DFT results

- InSb(110) [F-43m]/BaTiO<sub>3</sub>(110) [P4mm] interface: r2SCAN+rVV10 ideal work of separation 0.630 J/m^2, shortest nearest-neighbor distance across the interface 2.13 Å, interface dipole barrier 0.672 eV
- HfSe<sub>3</sub>/MoS<sub>2</sub> van der Waals heterostructure: r2SCAN+rVV10 with HSE06 band edges CBO (top layer relative to the bottom layer) -0.501 eV